monoclinic VAgF6 in #12, shells: Ag 4d / PBEsol-1/2 on Ag 4d / bandgap from PBEsol-1/2 applied to the Ag-4d orbital 2.49 eV